Calculated properties

## zirconium(III) nitride (Fm-3m), randomly distributed F_N substitutional defects, 2.9 per 100 lattice sites, or 6% of the N sites, atoms at rest, averaged over directions
LDA + Kubo-Greenwood on PBEsol geometries results
ρ0: 25.1 micro-ohm cm
residual electrical resistivity normalized by defect concentration: 8.7 μΩ cm per % of sites

## NiAl (Pm-3m), randomly placed Cu atoms on Ni sites, 25.0 per 100 lattice sites, or 50% of the Ni sites, atoms at rest, averaged over directions
PBEsol + Kubo-Greenwood results
ρ0: 7.0 micro-ohm cm
residual electrical resistivity normalized by defect concentration: 0.28 μΩ cm per % of sites

## amorphous phase of Mo72Si18N10, melt-quenched, atoms at rest
r2SCAN + Kubo-Greenwood on PBEsol geometries results
remark: this method missed its lab check on glasses; quenched so fast that a real film may be bonded otherwise; a learned potential made the glass
ρ_res: 142 micro-ohm cm

## amorphous phase of Ni54Al36C10, melt-quenched, atoms at rest
PBEsol + Kubo-Greenwood results
remark: the same calculation in r2SCAN missed its lab check on glasses; some light atoms bonded to each other; not fully relaxed; a learned potential made the glass
ρ_res: 150 micro-ohm cm

## elemental tantalum (Im-3m), random distribution of interstitial fluorine, 6.0 per 100 lattice sites, atoms at rest, averaged over directions
LDA + Kubo-Greenwood on PBEsol geometries results
remark: not checked against measurements
ρ0: 34.1 micro-ohm cm
residual electrical resistivity normalized by defect concentration: 5.7 μΩ cm per % of sites

## amorphous phase of Ti30Al45N25, melt-quenched, atoms at rest
r2SCAN + Kubo-Greenwood on PBEsol geometries results
remark: this method missed its lab check on glasses; its elements have begun to separate, so it may depend on the cell's size; a learned potential made the glass
ρ_res: 197 micro-ohm cm

## cobalt disilicide (Fm-3m), randomly distributed Zn_Co substitutional defects, 5.8 per 100 lattice sites, or 17% of the Co sites, atoms at rest, averaged over directions
r2SCAN + Kubo-Greenwood on PBEsol geometries results
remark: over 15% unsure, as the sampled cells differ; the extrapolation to zero broadening is over 20% unsure
ρ0: 20.2 micro-ohm cm
residual electrical resistivity normalized by defect concentration: 3.5 μΩ cm per % of sites

## wolfram (Im-3m), randomly distributed Cu_W substitutional defects, 3.0 per 100 lattice sites, atoms at rest, averaged over directions
LDA + Kubo-Greenwood on PBEsol geometries results
remark: spin-orbit coupling, which is left out, would probably raise it
ρ0: 22.1 micro-ohm cm
residual electrical resistivity normalized by defect concentration: 7.4 μΩ cm per % of sites